PdInSn [Cmmm, No. 65]
functional: DFT (PBEsol)
remark: without LO-TO splitting
top optical phonon: 179 cm⁻¹

Ta₂Ti₂GeSi [P4mm, No. 99]
functional: DFT (PBEsol)
remark: without LO-TO splitting
top optical phonon: 418 cm⁻¹

InHf₄N₄ [I4/m, No. 87]
functional: r2SCAN meta-GGA
remark: without LO-TO splitting
top optical phonon: 534 cm⁻¹

Ru₅NiAl₆ [P4/mmm, No. 123]
functional: DFT (PBEsol)
remark: without LO-TO splitting
top optical phonon: 372 cm⁻¹

CuF₃ [P6₃22, No. 182], -2% equibiaxial strain in (101̄0)
functional: r2SCAN meta-GGA
remark: without LO-TO splitting
top optical phonon: 551 cm⁻¹

Ta3WN4 [P-6m2]
functional: DFT (PBEsol)
remark: without LO-TO splitting
top optical phonon: 614 cm⁻¹

PtSiS [Pca2₁, No. 29]
functional: DFT (PBEsol)
remark: without LO-TO splitting
top optical phonon: 443 cm⁻¹

CaFe₂I₆ [C2/m, No. 12], lattice fixed to that of PbFe₂I₆
functional: rVV10
remark: doubtful: the cell isn't fully relaxed; without LO-TO splitting
top optical phonon: 211 cm⁻¹

YNi₄Sn [Cmmm, No. 65]
functional: PET-OMat-S (machine-learned potential)
remark: without LO-TO splitting
top optical phonon: 308 cm⁻¹

In5As4Sb [R3m], at 0.5 GPa
functional: PET-OMAD-S (machine-learned potential)
remark: without LO-TO splitting
top optical phonon: 219 cm⁻¹

PtTiCu₂ [Cmmm, No. 65]
functional: PET-OMat-S (machine-learned potential)
remark: without LO-TO splitting
top optical phonon: 241 cm⁻¹

Sr₂FeO₂Cl₂ [I4/mmm, No. 139]
functional: SevenNet-l3i5 (machine-learned potential)
remark: without LO-TO splitting
top optical phonon: 484 cm⁻¹

HfNbC [Fmmm]
functional: PET-OMat-S (machine-learned potential)
remark: without LO-TO splitting
top optical phonon: 433 cm⁻¹

Sc₄SiGeS₂ [I4̄m2, No. 119]
functional: DFT (PBEsol)
remark: without LO-TO splitting
top optical phonon: 351 cm⁻¹

Ni3Sn4 [C2/m], at 20 GPa
functional: DFT (PBEsol)
remark: without LO-TO splitting
top optical phonon: 311 cm⁻¹

In4AsPBi2 [I-4], +1.5% biaxial strain in the (001) plane
functional: r2SCAN meta-GGA
remark: without LO-TO splitting
top optical phonon: 286 cm⁻¹